interstitial H near the interface of SiO2 on Si0.5Ge0.5(001) strained to Si, 0.6 Å into the amorphous SiO2 from interface 1, bonded to 2 Si at charge +1, bonded to 1 Si at charge -1 by DFT (r2SCAN) (remark: one site in one model; a metastable level in HSE06; its rebonding leaves an atom further out short of a bond; the same calculation in HSE06 missed its lab check) → E(+1/0) − EV, with EV of Si₀.₅Ge₀.₅ 0.00 eV